Y2PdPtIn4 [Amm2] | DFT-r2SCAN | principal EFG component Vzz at the Pd site 3.33 ×10²¹ V/m² | (Vxx − Vyy)/Vzz at the Pd site 0.33 | abs(CQ) for Pd 53.2 MHz | highest nuclear quadrupole resonance frequency of palladium 15.6 MHz
Ac2UNpO8 [P-1] | DFT-HSE06 | theoretical band gap 2.56 eV
Hg2SiTe4 [I-42m] | r2SCAN shifted to the HSE06 gap + spin-orbit coupling | theoretical absorption edge offset above Eg 0.14 eV | threshold energy for direct absorption of 10 per micrometer 2.10 eV | direct contribution to the absorption coefficient at 589 nm 10 per μm | ideal solar cell efficiency η (thickness L = 0.5 μm, direct absorption) 29.5 %
C4H4O5N [P-1] | r2SCAN+rVV10 | bandgap pressure coefficient αP 26.7 meV/GPa | theoretical dE_g/d ln V -0.49 eV | theoretical hydrostatic deformation potential of the lowest direct gap (dE/d ln V) -0.74 eV | bulk modulus of elasticity 18.5 GPa
Mg6Pt5 [Cmmm] | DFT-r2SCAN | Drude plasma energy ħΩ_p 5.32 eV | Fermi-surface rms average of vF 7.69 ×10⁵ m/s | ρ·λ 14.6 ×10⁻¹⁶ Ω m² | minimum unscreened plasma frequency 3.73 eV | maximum plasma frequency 6.13 eV | ρλ product along the best axis 11.0 ×10⁻¹⁶ Ω m²
Y2ZrCu [P4/mmm] | DFT-r2SCAN | CIE 1976 lightness 80 | CIELAB a* 3 | CIE b* 3 | CIE 1976 a,b chroma 4
Y2PtGe [P21/m] | DFT-r2SCAN | shear modulus 47.6 GPa | elastic modulus 122 GPa | ν 0.29 | density ρ 8.09 g cm⁻³ | bulk modulus of elasticity 95.0 GPa | universal anisotropy index A^U 0.63
Fe2Pd3Cu [P4/mmm] | DFT-r2SCAN | average volume per atom 13.6 Å³ per atom
La2CoAlO6 [R-3] | r2SCAN+U shifted to the HSE06 gap | ordinary refractive index at 589 nm 2.22 | index of refraction for c-polarized light (589 nm) 2.20
strontium titanium trioxide [P6_3/mmc] | r2SCAN shifted to the HSE06 gap | ordinary refractive index at 589 nm 2.24 | index of refraction for c-polarized light (589 nm) 2.26 [experiment: SrTiO3 (Pm-3m): refractive index = 2.409 (single crystal, at 589 nm); SrTiO3 (cubic, Pm-3m): refractive index = 2.38 (at 656.3 nm)]
Hf4Rh3Zn [I4/mmm] | DFT-r2SCAN | elastic constant C11 234 GPa | elastic constant C12 115 GPa | elastic constant C13 118 GPa | elastic constant C33 181 GPa | elastic constant C44 40.2 GPa | elastic constant C66 45.9 GPa
Rb2SiCl6 [Fm-3m] | r2SCAN+rVV10 | electron density-of-states effective mass 0.55 m₀ | Nc at 300 K 1e+19 per cm³ | splitting between the lowest and second-lowest conduction bands 3.14 eV | mh* 2.1 m₀ | m*_DOS,h 7.6 m₀ | valence band effective density of states Nv at 300 K 5.3e+20 per cm³
TaCoGa [P-6m2] | DFT-r2SCAN | minimum Co–Ga interatomic distance 2.40 Å | minimum Ta–Co interatomic distance 2.78 Å
TiVO4 [Pmn21] | r2SCAN+U | magnetization M 0.17 μB per atom
ZnMnIn4Se8 [P-4] | r2SCAN+rVV10 | E_hull 2 meV atom⁻¹ | cohesive energy Ec 3.41 eV per atom | density ρ 5.28 g cm⁻³
ordered Cr3Ga0.5Al0.5 [Pm-3] | DFT-r2SCAN | interband contribution to ε2 at 3 eV 19 | interband contribution to ε2 at 5 eV 10
K3BeZr6Cl15 [C2/c] | r2SCAN+rVV10 | effective electron mass at 9° to the a direction 11 m₀ | electron effective mass along b 12 m₀
Y4W2Ge3C3 [C2/c] | DFT-r2SCAN | average volume per atom 17.1 Å³ per atom
UO2(O2)·4H2O [C2/c] | r2SCAN+rVV10 | elastic constant C44 7.2 GPa | elastic constant C55 23.5 GPa | elastic constant C66 9.0 GPa | elastic constant C15 -16.2 GPa | elastic constant C25 -4.4 GPa | elastic constant C35 -17.0 GPa
Mg2In [Pnma] | DFT-r2SCAN | formation energy per atom -0.12 eV per atom
Mg3Pd6Pt [P21/m] | DFT-r2SCAN | average volume per atom 15.4 Å³ per atom
Sc2Se [Cmcm] | DFT-r2SCAN | incompressibility 73 GPa
MnTcO4F [C2/m] | r2SCAN+U | mh* at 2° from [101] 1.1 m₀ | mh* at 7° from [10−1] 23 m₀
K2NaScBi2 [Ibam] | r2SCAN + spin-orbit coupling | r²SCAN bandgap including SOC 0.97 eV
Na2HgGeS4 [I-4] | r2SCAN+rVV10 | electron band mass 0.33 m₀
Pd8Zn2S [Immm] | DFT-r2SCAN | bare intraband plasma frequency ħω_p 3.72 eV | minimum unscreened ħω_p over polarizations 3.56 eV | plasmonic figure of merit −ε′/ε″ at 633 nm 0.12 | solar absorptance of an opaque sample 40 % | daylight transmittance of a 10 nm film 23 % | width of the hyperbolic region 0.00 eV
MnAuAl2 [P4/mmm] | DFT-r2SCAN | small-sphere absorption in water over the 400–700 nm range 18 μm²/μm³ | small-sphere absorption in water over the 700–1350 nm range 5.9 μm²/μm³
SrGe2S5 [Fd-3m] | r2SCAN+rVV10 shifted to the HSE06 gap | n∞ 2.27 | high-frequency dielectric constant ε∞ 5.14 | index of refraction at 589 nm 2.37 | Vd 17 | threshold energy for direct absorption of 1 per micrometer 3.53 eV | theoretical absorption edge offset above Eg 0.26 eV
RhGeSbO6 [P-31c], recoil-free γ-ray resonance absorption by antimony-121 | DFT-r2SCAN | Sb isomer shift δ (vs. InSb) 7.61 mm/s | e²qQ for Sb -2.76 mm/s | principal EFG component Vzz at the Sb site 6.29 ×10²¹ V/m² | (Vxx − Vyy)/Vzz at the Sb site 0.00
K2NaCrCl6 [Fm-3m] | DFT-HSE06 | theoretical band gap 3.89 eV
CaFeCoAs2 [I-4m2] | DFT-r2SCAN | abs(CQ) for As 48.3 MHz | highest nuclear quadrupole resonance frequency of arsenic 25.5 MHz
ordered Hf0.5Zr0.5Zn2 [F-43m] | DFT-r2SCAN | incompressibility 118 GPa